First-principles data

Calculations on cubic F6ReSr in Fm-3m with SevenNet-0+D3(BJ) (machine-learned potential) (remark: without LO-TO splitting) yield an ω_max(Γ) of 635 cm-1.

With PET-OMat-S (machine-learned potential), we obtain for tetragonal AuCuInPt in I-4m2 (remark: without LO-TO splitting) an ω_max(Γ) of 167 cm-1.

With GGA-PBEsol, we obtain for orthorhombic B4MoV2 in Immm (remark: without LO-TO splitting) an ω_max(Γ) of 818 cm-1.

Calculations on cubic Ga2NSc6 in Fm-3m with PET-MAD-S 1.6 (machine-learned potential) (remark: without LO-TO splitting) yield an ω_max(Γ) of 505 cm-1.